HfGeO4 in P21/c was studied in r2SCAN, where its computed band gap Eg equals 3.3 eV.
monoclinic Bi4Te3SeS2 in No. 8 was studied in rev-vdW-DF2, where its enthalpy of mixing ΔH_mix from the C2/m end members Bi2Te2S and Bi2Se2S equals 3.064 meV atom⁻¹.
CuAsO2 in P-1 was studied in rVV10, where its me* equals 0.88 mₑ.
A neutral As monovacancy (VAs) (4-fold site) in trigonal Al3B3P4As2 in No. 156 (cell size N_atoms = 48) was studied in r2SCAN+D3(BJ), where its computed ε(lowest unoccupied) − ε(highest occupied) equals 0.000 eV.
The (110) surface of Heusler Ni2MnSn in Fm-3m (8.4 Å film) was studied in PBEsol, where its D(E) averaged from about 0.2 eV below to about 0.2 eV above EF equals 0.626 states/eV per atom, its spin polarization near the Fermi level equals -31.23 % and its maximum spin magnetic moment on a single atom equals 3.783 μ_B.
The (001) facet of orthorhombic NaHF2 (sodium bifluoride) in No. 58 (10.3 Å thick) was studied in SCAN, where its ionization potential equals 8.6 eV.
Within PBEsol, the (100) facet of orthorhombic GaInZn2Sr in No. 44 (8.7 Å thick) is found to have a D(E) averaged from about 0.2 eV below to about 0.2 eV above EF of 0.453 states/eV per atom.
Ge substituting for Ga (6-fold site) in Ni6Ga8Al in R-3 (1 in 16) was studied in HSE06, where its D(E) averaged from about 0.4 eV below to about 0.4 eV above EF equals 0.216 states/eV per atom.
Within r2SCAN, Se substituting for O (site 2 of 5) in K2N2O5 in P1 (1 in 20) is found to have an energy of substitution of 2.3 eV.
The (100) facet of tetragonal Ni2ScGe2 in No. 139 (3.9 Å thick) was studied in vdW-DF-C09 (remark: doubtful: it includes the strain energy of another functional's geometry), where its surface energy γ equals 1.8 J/m^2.
Mn substituting for Co in Ta2CoSi2 in C2/m (1 in 6) was studied in HSE12s, where its D(E) averaged from about 0.4 eV below to about 0.4 eV above EF equals 0.311 states/eV per atom.
A vanadium-on-Ta substitution in triclinic PtSnTaS6 in No. 1 (1 out of 4) was studied in PBEsol+DMFT, where its largest long-lived d-shell local moment in the paramagnetic state equals 2.644 μ_B and its largest instantaneous d-shell magnetic moment equals 2.881 μ_B.